Simulation summary

AlNbO4(001) on a MoO3(100) substrate by r²SCAN+rVV10 with HSE06 band edges → valence band lineup (AlNbO4 measured from MoO3) 1.37 eV, conduction band lineup (AlNbO4 measured from MoO3) 3.28 eV
film of Pt(111) on Pr2O2S(01-11), fit 2 by r²SCAN+rVV10 → minimum interfacial distance 2.05 Å, interfacial dipole energy 1.72 eV
Mg(OH)2 on InSe by r²SCAN+rVV10 → binding energy Eb 11.8 meV Å⁻², d_interlayer 2.49 Å, interface dipole potential step -0.137 eV
interface between Ag(111) and TiO2-terminated SrTiO3(001) by r²SCAN+rVV10 (remark: this method failed a lab check: a work of adhesion's change between two substrates) → interface separation energy 0.860 J m-2, Wad (capped at 2γ_metal) 0.863 J m-2, wetting angle 108 degrees
Pnma NiGe(101) on Fm-3m K2Te(110) by r²SCAN+rVV10 (remark: this method failed a lab check: work of separation) → work of separation per unit area 0.893 J m-2
Li2Se(111) contacted by Cu(111) by r²SCAN+rVV10 with HSE06 band edges (remark: this method failed a lab check: a barrier's change between two metals on one substrate) → electron injection barrier 1.48 eV, hole injection barrier 2.19 eV
Fddd TiSi2(111) on P21/m In6S7(001) by r²SCAN+rVV10 with HSE06 band edges (remark: this method failed a lab check: a barrier's change between two metals on one substrate) → electron injection barrier 0.169 eV, hole injection barrier 0.536 eV
HfSe3(001) on a ScNiSb(110) substrate by r²SCAN+rVV10 with HSE06 band edges → valence band lineup (HfSe3 measured from ScNiSb) -0.905 eV, conduction band lineup (HfSe3 measured from ScNiSb) -0.439 eV
MgSb2O6(001) contacted by cubic NbN(100), fit 2 by r²SCAN+rVV10 with HSE06 band edges (remark: this method failed a lab check: a barrier's change between two metals on one substrate) → electron injection barrier 0.263 eV, hole injection barrier 3.01 eV
Y3Ge5/SiGe(001) by r²SCAN with HSE06 band edges → electron injection barrier 0.300 eV, hole injection barrier 0.734 eV
ZnSe(110) contacted by ScPt3(110) by r²SCAN+rVV10 with HSE06 band edges (remark: this method failed a lab check: a barrier's change between two metals on one substrate) → electron injection barrier 0.791 eV, hole injection barrier 1.55 eV
film of TaRu(101) on SrSn(010) by r²SCAN+rVV10 → work of separation per unit area 1.99 J m-2, minimum interfacial distance 2.87 Å, work function difference (TaRu minus SrSn) 2.61 eV